Q: What does r²SCAN+U give for Sr3Co2WO9 (C2/m)?
A: The mean Bader charge on strontium atoms is 1.64 e, the mean Bader charge on cobalt atoms is 1.73 e, the mean Bader charge on tungsten atoms is 3.17 e and the mean Bader charge on oxygen atoms is -1.28 e.

Task: estimate the DFT (r2SCAN) result for Sr$_6$ZnGa (I4/mmm).
Answer: mean Bader charge on strontium atoms 0.65 e, mean Bader charge on zinc atoms -1.73 e and mean Bader charge on gallium atoms -2.14 e

Task: estimate the DFT (r2SCAN) result for Cs$_2$TlIn$_3$F$_{12}$ (R$\bar{3}$m).
Answer: mean Bader charge on cesium atoms 0.95 e, mean Bader charge on thallium atoms 0.90 e, mean Bader charge on indium atoms 2.20 e and mean Bader charge on fluorine atoms -0.78 e

Q: What does r²SCAN+rVV10 give for C$_{14}$H$_{10}$BrN$_3$ (Cc)?
A: The mean Bader charge on carbon atoms is 0.14 e, the mean Bader charge on hydrogen atoms is 0.11 e, the mean Bader charge on nitrogen atoms is -0.96 e and the mean Bader charge on bromine atoms is -0.10 e.

Task: estimate the DFT (r2SCAN) result for TiCrFeGa (F$\bar{4}$3m).
Answer: mean Bader charge on titanium atoms 1.15 e, mean Bader charge on chromium atoms 0.15 e, mean Bader charge on iron atoms -0.82 e and mean Bader charge on gallium atoms -0.48 e

Q: What does r²SCAN+rVV10 give for CeSn$_2$I$_8$ (C2/m)?
A: The mean Bader charge on cerium atoms is 1.84 e, the mean Bader charge on tin atoms is 0.96 e and the mean Bader charge on iodine atoms is -0.47 e.

Q: What does DFT (r2SCAN) give for Y$_6$FeSe$_2$ (P$\bar{6}$2m)?
A: The mean Bader charge on yttrium atoms is 1.05 e, the mean Bader charge on iron atoms is -2.86 e and the mean Bader charge on selenium atoms is -1.71 e.

Task: estimate the r²SCAN+rVV10 result for Cs$_2$NaSbS$_4$ (Fddd).
Answer: mean Bader charge on cesium atoms 0.84 e, mean Bader charge on sodium atoms 0.83 e, mean Bader charge on antimony atoms 1.59 e and mean Bader charge on sulfur atoms -1.02 e

Task: estimate the DFT (r2SCAN) result for Y$_3$HfRu$_4$ (R$\bar{3}$m).
Answer: mean Bader charge on yttrium atoms 1.51 e, mean Bader charge on hafnium atoms 1.48 e and mean Bader charge on ruthenium atoms -1.50 e

Q: What does DFT (r2SCAN) give for KTl$_2$Sc$_3$F$_{12}$ (R$\bar{3}$m)?
A: The mean Bader charge on potassium atoms is 0.91 e, the mean Bader charge on thallium atoms is 0.89 e, the mean Bader charge on scandium atoms is 2.25 e and the mean Bader charge on fluorine atoms is -0.79 e.

Q: What does DFT (r2SCAN) give for Cu$_2$Au$_6$Ga (P4$_2$/mnm)?
A: The mean Bader charge on copper atoms is 0.40 e, the mean Bader charge on gold atoms is -0.27 e and the mean Bader charge on gallium atoms is 0.82 e.

Task: estimate the DFT (r2SCAN) result for Ba$_4$Ru$_3$TaO$_{12}$ (R$\bar{3}$m).
Answer: mean Bader charge on barium atoms 1.62 e, mean Bader charge on ruthenium atoms 1.64 e, mean Bader charge on tantalum atoms 2.94 e and mean Bader charge on oxygen atoms -1.20 e

Q: What does DFT (r2SCAN) give for Co$_2$HfGe (Cmcm)?
A: The mean Bader charge on cobalt atoms is -0.53 e, the mean Bader charge on hafnium atoms is 1.59 e and the mean Bader charge on germanium atoms is -0.54 e.

Task: estimate the DFT (r2SCAN) result for LiMg$_4$PdAu$_2$ (R$\bar{3}$m).
Answer: mean Bader charge on lithium atoms 0.85 e, mean Bader charge on magnesium atoms 1.55 e, mean Bader charge on palladium atoms -1.61 e and mean Bader charge on gold atoms -2.72 e

Task: estimate the DFT (r2SCAN) result for CuPtIrS4 (Imma).
Answer: mean Bader charge on copper atoms 0.57 e, mean Bader charge on platinum atoms 0.54 e, mean Bader charge on iridium atoms 0.63 e and mean Bader charge on sulfur atoms -0.44 e

Q: What does r²SCAN+rVV10 give for C$_{22}$H$_{14}$Cl$_2$F$_4$N$_6$O$_2$Zn (C2)?
A: The mean Bader charge on fluorine atoms is -0.69 e.